When MgAs₂ in I4₁22, tetragonal is calculated with PET-OMAD-S (machine-learned potential), the lowest optical phonon at the zone centre (negative if imaginary) is 60.31 cm⁻¹, the mean lattice thermal conductivity at 300 K is 3.006 W/(m K), the lattice thermal conductivity across the c axis at 300 K is 2.530 W/(m K), the lattice thermal conductivity along the c axis at 300 K is 3.959 W/(m K) and the mean lattice thermal conductivity at 300 K with a single isotope of each element is 3.022 W/(m K). When SrCu2Te2 in I4/mmm (-2.4% uniaxial strain along [100]) is calculated with HSE12s+SOC, the lowest optical phonon at the zone centre (negative if imaginary) is 55.82 cm⁻¹. We ran MEAM (force field) on Pt3Al in Pm-3m (+0.8% biaxial strain in the (110) plane) and found that its lowest optical phonon at the zone centre (negative if imaginary) is 124.8 cm⁻¹. We ran PBEsol on RbYS₂ in R3̄m, rhombohedral (at the lattice parameters of CsYS₂) and found that its lowest optical phonon at the zone centre (negative if imaginary) is 62.05 cm⁻¹, its mean electronic relative permittivity is 4.875, its long-wavelength refractive index (mean over directions) is 2.208 and its birefringence (extraordinary less ordinary index) is -0.225. When Lu₂O₂Te in P3̄m1, trigonal (-1% biaxial strain parallel to (101̄0)) is calculated with PBEsol, the lowest optical phonon at the zone centre (negative if imaginary) is 99.68 cm⁻¹. When ThSi2-type YSi2 in I41/amd (+3% uniaxial strain along [100]) is calculated with r2SCAN, the lowest optical phonon at the zone centre (negative if imaginary) is 104.1 cm⁻¹. When 3R-tantalum(IV) sulfide (+2% biaxial strain parallel to (0001)) is calculated with rev-vdW-DF2, the lowest optical phonon at the zone centre (negative if imaginary) is 216.1 cm⁻¹. We ran GFN1-xTB (tight binding) on Sn₃Ge₈Si in P3m1, trigonal (shear strain of +6.75% between the [112̄0] and [0001] directions) and found that its lowest optical phonon at the zone centre (negative if imaginary) is 24.04 cm⁻¹. When RbCrS₂ in R3m, rhombohedral (+2% biaxial strain parallel to (101̄0)) is calculated with r2SCAN, the lowest optical phonon at the zone centre (negative if imaginary) is 77.14 cm⁻¹. When ferroelectric LiNbO3 in R3c (+0.5% biaxial strain in the (0001) plane) is calculated with r2SCAN, the lowest optical phonon at the zone centre (negative if imaginary) is 153.6 cm⁻¹, the mean lattice thermal conductivity at 300 K is 4.080 W/(m K), the lattice thermal conductivity across the c axis at 300 K is 3.623 W/(m K), the lattice thermal conductivity along the c axis at 300 K is 4.993 W/(m K) and the mean lattice thermal conductivity at 300 K with a single isotope of each element is 4.086 W/(m K). Experiment gives unstrained LiNbO3 (R3c) a thermal conductivity of 4.6 W/(m K), a thermal conductivity of 4.5 W/(m K) (single crystal, in the basal plane, 300 K) and a thermal conductivity of 4.4 W/(m K) (single crystal, along c, 300 K). We ran PET-OMat-S (machine-learned potential) on ZrIrCoAl in F-43m and found that its lowest optical phonon at the zone centre (negative if imaginary) is 155.4 cm⁻¹. When SnZn₄Se₅ in Imm2, orthorhombic is calculated with HSE06, the lowest optical phonon at the zone centre (negative if imaginary) is 25.63 cm⁻¹. When BaMgZrSe4 in P4/nbm (+0.8% biaxial strain in the (001) plane) is calculated with PBEsol, the lowest optical phonon at the zone centre (negative if imaginary) is 33.37 cm⁻¹, the mean electronic relative permittivity is 5.394, the long-wavelength refractive index (mean over directions) is 2.322 and the birefringence (extraordinary less ordinary index) is -0.083. When OBr₂ in I4₁/amd, tetragonal is calculated with r2SCAN+D3(BJ), the lowest optical phonon at the zone centre (negative if imaginary) is 38.83 cm⁻¹. When NbCo₅ in F4̄3m, cubic (under 6 GPa pressure) is calculated with HSE06 (remark: doubtful: the run may have ended in a false, metastable or unconverged electronic or spin state), the lowest optical phonon at the zone centre (negative if imaginary) is -355.5 cm⁻¹. When ZnBiI in Cmcm, orthorhombic is calculated with vdW-DF3-opt2, the lowest optical phonon at the zone centre (negative if imaginary) is 12.06 cm⁻¹.